Simulation summary

formula & space group & system & experiment & functional & result \\
\hline
HgAgNaGeSSe3 & P1, No. 1 & (010) plane strained biaxially by +1% & - & HSE06 & min. optical phonon freq. at Γ (imag. as negative) 27.73 cm⁻¹ \\
intermetallic MgLaCuZn & F-43m, No. 216 & - & - & SevenNet-l3i5 (machine-learned potential) & Hill-averaged shear modulus GH 23.78 GPa; Young's modulus (Voigt–Reuss–Hill average) 63.04 GPa; elastic stiffness constant C11 86.77 GPa; elastic stiffness constant C12 47.03 GPa; elastic stiffness constant C44 26.81 GPa; polycrystalline Poisson's ratio ν (Hill average) 0.326 \\
intermetallic ScNb2Al4 & I4/mmm, No. 139 & same cell size and shape as ScW2Al4 & - & r2SCAN & electron-phonon resistivity at 300 K 19.0 micro-ohm cm \\
rhodium arsenide (RhAs) & P63/mmc, No. 194 & - & RhAs (B31, Pnma): band gap = 0 eV (a metal, no gap) & HSE06 & calculated VBM–CBM gap 0.00 eV \\